Q: What does RPBE on rescaled rev-vdW-DF2 geometries give for subsurface interstitial O under the Si-terminated hexagonal MoSi2(10-11) surface (1.4 O atoms/nm², most stable site 2.15 to 4.3 Å deep) (remark: the same calculation in rev-vdW-DF2 missed its lab check on pure metals)?
A: The energy of absorption of oxygen with respect to gaseous H2O minus H2 (negative when exothermic) is 2.78 eV and the relative energy vs. surface O is 3.54 eV.